First-principles data

amorphous multicomponent oxide with In, Ga and Zn cations in a mole ratio of 1:3:6, Zn atom (bonded to 4 O; to 5 O without the defect; 3.15 Å from the defect) at interstitial H (charge -1; as a hydroxyl; nearest metals Zn at 2.4 Å, Ga at 2.4 Å, Ga at 2.6 Å, Ga at 2.8 Å and Zn at 3.1 Å) by DFT-r2SCAN (remark: such values missed their lab check; a learned potential made the glass; metals trap two of the electrons, and in HSE06 such forms are almost never as stable as charge +1) -> ⁶⁷Zn quadrupolar coupling constant C_Q -18.6 MHz, quadrupole asymmetry parameter η 0.56
amorphous ternary oxide containing gallium and zinc in a mole ratio of 5 to 1, O atom (neighbours Ga at 1.82 Å (which has 4 O), Ga at 1.84 Å (4 O), Zn at 1.99 Å (4 O)), defect-free, quenched sample 5, 1 eV broadening, energy scale calibrated to ZnO's measured peak by LAK with a full core hole on r2SCAN geometries (remark: such values missed their lab check; a learned potential made the glass) -> E_onset (O K-edge, σ = 0.25 Mb) 532.89 eV, normalized first moment of the O K-edge XAS spectrum over 528–548 eV 538.74 eV, O K-edge XANES peak energy (peak 1 of 3) 536.7 eV, position of the 2nd of 3 oxygen K-edge absorption peaks 541.7 eV, O K-edge absorption peak energy (3rd of 3 peaks) 545.0 eV
cleavage of the Si(OH)-Si backbond by NH2O⁻ in water at a corner of the H-capped Si10 cage model of Si(111), 3 further explicit waters, etchant at 1 mol/L, associative path by LC-ωPBE-D3(BJ)/SMD//B3LYP-D4 (remark: this method missed its lab check) -> ΔGRC relative to isolated reactants (T = 25 °C) -25.0 kJ mol⁻¹, first transition-state free energy with respect to infinitely separated reactants (silicon–oxygen bond formation and hydrogen transfer, 25 °C) 16.1 kJ mol⁻¹, Gibbs free energy of the first intermediate (adduct) relative to the separated reactants at 25 °C 0.2 kJ mol⁻¹, ΔG(separated reactants → Int2) at 25 °C, with the bond cleaved and a new substituent on the central atom 13.2 kJ mol⁻¹, Gibbs free energy of TS3 (H transfer) relative to the separated reactants at 25 °C 31.0 kJ mol⁻¹, G(product complex) − G(separated reactants) at 25 °C -68.2 kJ mol⁻¹
3C-silicon carbide, H–B defect pair (H_{i}–B_{C}), 3C polytype, charge +1, spin 1/2, about C2v symmetry, nucleus: B with 1 H at 1.18 Å and 4 Si at 2.01 to 2.03 Å, part of the defect and with the most spin by DFT-HSE06 (remark: probably depends on the cell's size; in a test radical the isotropic part was over 25% off the all-electron value) -> isotropic hyperfine parameter a for ¹¹B 5.78 MHz, ¹¹B anisotropic hyperfine constant b (A∥ = a + 2b) 18.9 MHz
bare monoclinic HfO2(-111), gain peak (mostly the antisymmetric deformation of CH3 bonded to N; the higher in wavenumber of 2 such) in the infrared difference spectrum (after less before, reacting groups only, field normal to the surface, 20 cm-1 line width) of the step SiMe2(NMe2)2 → SiMe2(NMe2)* + NMe2*, 1.3 nm² cell by r2SCAN+rVV10 (remark: such values missed their lab check in r2SCAN+rVV10; the product may have lower forms) -> band position (harmonic approximation) 1499 1/cm
Rh(PF3)2(ads) → Rh(PF3)(ads) + PF3(ads) on Rh(100) by optB88-vdW//rev-vdW-DF2 (remark: the same calculation in rev-vdW-DF2 missed its lab check; a ligand is bound by another atom than usual; an earlier saddle may be higher) -> intrinsic activation energy of the surface step, from the adsorbed reactant 0.06 eV
Cu(110) (clean), band of the umbrella of CH3 bonded to Si (3 modes per cell) at the reacting site after the step SiMe3(NMe2) → SiMe3* + NMe2*, 1.1 nm² cell by rev-vdW-DF2 (remark: not checked against measurements; the product may have lower forms) -> per-cell infrared absorption intensity for light polarized normal to the surface 0.2 km/mol
clean C54-TiSi2(001) slab, Ta atom (bonded to 5 N) of intact adsorbed Ta(NMe2)5, coverage 0.64 per nm² by r2SCAN ΔSCF on r2SCAN+rVV10 geometries (remark: not checked against measurements; the thin slab distorts; the surface is metastable, as it has a lower form; at best metastable, as a reacted form is lower; less sure for a transition metal in a compound) -> initial-state part of the Ta 4f7/2 shift (relative to Ta bonded to 5 N in gaseous Ta(NMe2)5, after adding the adsorbate-free surface's work function) 1.08 eV
gas-phase addition reaction Rh[MeC(NMe)2](CO) + PH3 → RhH[MeC(NMe)2](PH2)(CO), Me-amd: N,N'-dimethylacetamidinate by r2SCAN-D4//ωB97X-D3(BJ) (remark: the same calculation in ωB97M-V missed its lab check on transition metals' reaction enthalpies; the bond is only partly broken in the product) -> H(products) − H(reactants) at 298 K -151.7 kJ mol⁻¹
calcium fluoride [Fm-3m], migration of the Br interstitial, path: the lowest for long-range travel, charge +1 by DFT-HSE06 (remark: not checked against measurements) -> lowest principal value of the elastic dipole difference, saddle point minus orientation-averaged ground state (positive = expansive) -4.8 eV, second-largest eigenvalue of the migration dipole tensor P_sad − ⟨Pgs⟩, ground state averaged over its orientations, positive sign for dilation -0.2 eV, largest principal value of the saddle-point elastic dipole tensor relative to the orientationally averaged ground-state dipole tensor (positive for lattice expansion) 0.8 eV
amorphous In-Ga-Zn oxide (In:Ga:Zn = 1:4:1), O atom (bonded to 1 In, 1 Ga and 1 Zn; 2.65 Å from the defect) at an O vacancy holding two H (charge 0; as two H on metals; the missing O was bonded to 1 In, 1 Ga and 1 Zn; nearest metals Zn at 2.1 Å, Ga at 2.2 Å, In at 2.6 Å, Ga at 2.8 Å and Zn at 3.1 Å) by DFT-r2SCAN (remark: such values missed their lab check; a learned potential made the glass) -> electric quadrupole coupling constant C_Q of the O-17 nucleus 4.62 MHz, quadrupole asymmetry parameter η 0.46
α-quartz silica [P3221], Mg–Hf defect pair (Mg_{Si}–Hf_{Si}), charge -1, spin 1/2, about C1 symmetry, nucleus: Si with 4 O at 1.61 to 1.62 Å, 3.14 Å from the atom with the most spin by DFT-HSE06 (remark: HSE06, which gave the structure, may spread the hole too far; the isotropic part lacks core polarization) -> ²⁹Si Fermi contact term 0.31 MHz, anisotropic part b of the silicon-29 hyperfine interaction (where A∥ = a + 2b) -0.43 MHz
rutile germania [P42/mnm], Fe substitutional on Ge (Fe_{Ge}), charge -1, spin 5/2, about D2h symmetry, nucleus: O with 3 Ge at 1.87 to 1.90 Å, 4.44 Å from the atom with the most spin, mean of 8 alike by DFT-HSE06 -> smallest-magnitude principal value of the ¹⁷O hyperfine tensor -0.13 MHz, ¹⁷O A-tensor eigenvalue of intermediate magnitude -0.15 MHz, largest-magnitude principal value of the ¹⁷O hyperfine tensor -0.85 MHz, core-polarization contribution to the ¹⁷O isotropic hyperfine coupling constant 0.09 MHz
gas-phase dissociative ionization e⁻ + Hf(NH2)3(NMe2) → Hf(NH2)3 + NMe2⁺ (rearranged) + 2 e⁻ by r2SCAN-D4//ωB97X-D3(BJ) (remark: not checked against measurements) -> thermochemical onset at 0 K 9.77 eV
amorphous multicomponent oxide with In, Ga and Zn cations in a mole ratio of 2:1:2, In atom (neighbours O at 2.06, 2.06, 2.19 and 2.22 Å; H at 1.85 and 2.37 Å; nearest metal In at 3.12 Å; 1.85 Å from the defect) at an O vacancy holding two H (charge 0; as two H on metals; the missing O was bonded to 1 In, 1 Ga and 1 Zn; nearest metals Ga at 1.7 Å, Zn at 2.1 Å, In at 2.2 Å, Zn at 3.4 Å and Ga at 3.5 Å) by LAK on r2SCAN geometries (remark: such values missed their lab check, which had only other elements; a learned potential made the glass) -> QCC C_Q for In-115 386 MHz, quadrupole asymmetry parameter η 0.48
cubic indium(III) oxide, Zn–Ga defect pair (Zn_{In}–Ga_{In}), charge 0, spin 1/2, on the In site with 6 O at a mean 2.18 Å and the In site with 6 O at a mean 2.19 Å, about C1 symmetry, nucleus: In with 6 O at 2.13 to 2.31 Å, 2.31 Å from the atom with the most spin by r2SCAN on HSE06 geometries (remark: a lower, rearranged state exists; the isotropic part lacks core polarization) -> A_iso(¹¹⁵In) -48.6 MHz, ¹¹⁵In anisotropic HF coupling A_aniso (A∥ = A_iso + 2A_aniso) -2.36 MHz